DFT results

CaNbO2F (Pbcm, no. 57) was studied in r²SCAN, where its bulk elastic modulus equals 134 GPa.
Within r²SCAN, TlAlTe2 (I4/mcm) is found to have a bulk elastic modulus of 25 GPa.
Within r²SCAN+rVV10, Li3Ti3V2Co5Ge5 (Imm2, no. 44) is found to have a bulk elastic modulus of 168 GPa.
Pb7Bi4Te11Se2 (C2/m, no. 12) was studied in r²SCAN+rVV10, where its bulk elastic modulus equals 37 GPa.